We ran hybrid DFT (HSE06) on interstitial H near the Si3N4/Al0.25Ga0.75N interfaces on both polar faces (N-face Al0.25Ga0.75N(000-1)/a-Si3N4 interface 2, 0.1 Å inside the Si3N4, first shell of 1 N for defect charge +1 and 1 Si for -1) (remark: one site in one model; the H stays a proton, with its electrons on the stack's own atoms; this method missed its lab check) and found that its isotropic Si-29 hyperfine coupling constant of the atom with the largest spin density, charge state 0 is -893.5 MHz.

We ran hybrid DFT (HSE06) on interstitial Si near the interface of Si4O5N2 on Si(001) (1.6 Å into the Si from interface 1, bonded to 5 Si at charge +2, bonded to 4 Si at charge -1) (remark: one site in one model; the defect moves or rebonds away from this site; this method missed its lab check) and found that its isotropic Si-29 hyperfine coupling constant of the atom with the largest spin density, charge state -1 is -12.2 MHz.

When an O vacancy near the interface of amorphous SiO2 on monolayer MoS2 (3.5 Å into the amorphous SiO2 from interface 2, at a site bonded to 2 Si) is calculated with HSE06+D3(BJ) (remark: one site in one model; this method missed its lab check), the isotropic Si-29 hyperfine coupling constant of the atom with the largest spin density, charge state +1 is -1293.0 MHz.

We ran hybrid DFT (HSE06) on an N dangling bond backed by two Si in which O replaces the N, close to the interface of Si3N4 and the polar faces of GaN (Si3N4/GaN interface #2 (N-polar, (000-1)), 2.5 Å on the amorphous Si3N4 side) (remark: one site in one model; this method missed its lab check) and found that its isotropic Si-29 hyperfine coupling constant of the atom with the largest spin density, charge state -1 is -972.3 MHz.